B1 MgO, C replacing Mg
functional: r2SCAN
remark: the spin is unsure
unpaired electrons (charge +2): 0.0
unpaired electrons (charge +1): 1
unpaired electrons (charge 0): 0.0
unpaired electrons (charge -2): 2
local moment on the C atom (charge +1, in its PAW sphere): 0.47 μB
local moment on the C atom (charge -2, in its PAW sphere): 0.79 μB

cubic GaSb, As replacing Ga
functional: r2SCAN+rVV10
unpaired electrons (charge +2): 0.0
unpaired electrons (charge +1): 1
unpaired electrons (charge 0): 0.0
local moment on the As atom (charge +1, in its PAW sphere): 0.08 μB

γ-InSe (R3m), interstitial As
functional: r2SCAN+rVV10
remark: the spin is unsure; a lower state may be missing
unpaired electrons (charge +1): 0.0
unpaired electrons (charge 0): 1
unpaired electrons (charge -1): 0.0
local moment on the As atom (charge 0, in its PAW sphere): 0.33 μB

ZrO$_{2}$ (Pca2$_{1}$, no. 29), Ru replacing Zr
functional: r2SCAN
remark: the spin is unsure
unpaired electrons (charge -2): 0.0
unpaired electrons (charge -4): 0.0
local moment on the Ru atom (charge +3, in its PAW sphere): 0.70 μB
local moment on the Ru atom (charge +2, in its PAW sphere): 1.33 μB
local moment on the Ru atom (charge +1, in its PAW sphere): 2.09 μB
local moment on the Ru atom (charge 0, in its PAW sphere): 1.53 μB

In$_{3}$AlAs$_{4}$ (P$\bar{4}$3m, no. 215), Ge replacing As, ordered alloy
functional: r2SCAN+rVV10
unpaired electrons (charge 0): 1
unpaired electrons (charge -1): 0.0
local moment on the Ge atom (charge 0, in its PAW sphere): 0.17 μB

α-Al$_{2}$O$_{3}$, Ca replacing Al
functional: r2SCAN
unpaired electrons (charge 0): 1
unpaired electrons (charge -1): 0.0

YAl$_{3}$N$_{4}$ (Cm, no. 8), C interstitial, ordered alloy
functional: r2SCAN
remark: the spin is unsure; a lower state may be missing
unpaired electrons (charge +4): 0.0
unpaired electrons (charge +2): 0.0
unpaired electrons (charge +1): 1
unpaired electrons (charge 0): 2
unpaired electrons (charge -1): 1
unpaired electrons (charge -2): 0.0

alpha-quartz GeO2 (P3121), As on O's site
functional: r2SCAN
unpaired electrons (charge +5): 0.0
unpaired electrons (charge +3): 0.0
unpaired electrons (charge +1): 0.0
unpaired electrons (charge 0): 1
unpaired electrons (charge -1): 0.0
local moment on the As atom (charge 0, in its PAW sphere): 0.41 μB